First-principles data

Ni2Al3 (space group P-3m1, #164), vacancy-mediated migration of Au, Al sublattice, paired with V_Al, rich limits at the elemental references or the onset of spontaneous vacancy formation, other compounds not considered by PBEsol on r²SCAN geometries (remark: the same calculation in r2SCAN missed its lab check; diffusion in real samples may be far faster) → diffusion activation energy at the equilibrium vacancy concentration under Ni-rich conditions 2.94 eV, diffusion activation energy at the equilibrium vacancy concentration under Al-rich conditions 3.97 eV
Os (space group P63/mmc), Na migration by the vacancy mechanism, on Os's site, paired with a vacancy of Os by optB86b-vdW on r²SCAN geometries (remark: the same calculation in r2SCAN missed its lab check on differences between solutes) → activation energy for diffusion including vacancy formation, thermal equilibrium vacancies 5.79 eV, Q at fixed vacancy concentration 2.49 eV
zirconium diboride (space group P6/mmm, #191), vacancy-mediated migration of Re, Zr sublattice, paired with V_Zr, rich limits at the elemental references or the onset of spontaneous vacancy formation, other compounds not considered by optB86b-vdW on r²SCAN geometries (remark: the same calculation in r2SCAN missed its lab check; may not be converged with the cell's size; diffusion in real samples may be far faster) → diffusion activation energy at the equilibrium vacancy concentration under Zr-rich conditions 10.49 eV, diffusion activation energy at the equilibrium vacancy concentration under B-rich conditions 7.33 eV
TiTaN2 (space group I4_1/amd, #141), vacancy-mediated migration of Fe, ordered compound, not a random alloy, X_N–V_N pair (X = migrating atom) by RPBE on r²SCAN geometries (remark: the same calculation in r2SCAN missed its lab check; diffusion in real samples may be far faster) → activation energy of diffusion with equilibrium vacancies, referenced to N2 3.24 eV
Zr (space group P63/mmc), Cd migration by the vacancy mechanism, on Zr's site, paired with a vacancy of Zr by PBEsol on r²SCAN geometries (remark: the same calculation in r2SCAN missed its lab check on differences between solutes) → activation energy for diffusion including vacancy formation, thermal equilibrium vacancies 2.90 eV, Q at fixed vacancy concentration 0.72 eV
cobalt disilicide (space group Fm-3m, #225), vacancy-mediated migration of Y, Co sublattice, paired with V_Co, rich limits at the elemental references or the onset of spontaneous vacancy formation, other compounds not considered by optB86b-vdW on r²SCAN geometries (remark: the same calculation in r2SCAN missed its lab check; diffusion in real samples may be far faster) → diffusion activation energy at the equilibrium vacancy concentration under Co-rich conditions 3.13 eV, diffusion activation energy at the equilibrium vacancy concentration under Si-rich conditions 1.79 eV
Mo3Al (space group Pm-3n, #223), vacancy-mediated migration of Nb, Mo sublattice, paired with V_Mo, rich limits at the elemental references or the onset of spontaneous vacancy formation, other compounds not considered by RPBE on r²SCAN geometries (remark: the same calculation in r2SCAN missed its lab check; an upper bound; diffusion in real samples may be far faster) → diffusion activation energy at the equilibrium vacancy concentration under Mo-rich conditions 6.26 eV, diffusion activation energy at the equilibrium vacancy concentration under Al-rich conditions 5.96 eV
RuSi (space group Pm-3m), Fe migration by the vacancy mechanism, on Ru's site, paired with a vacancy of Ru, rich limits set by the pure elements or spontaneous vacancies, ignoring other compounds by RPBE on r²SCAN geometries (remark: the same calculation in r2SCAN missed its lab check; an upper bound; diffusion in real samples may be far faster) → diffusion activation energy at the equilibrium vacancy concentration under Ru-rich conditions 4.59 eV, diffusion activation energy at the equilibrium vacancy concentration under Si-rich conditions 4.12 eV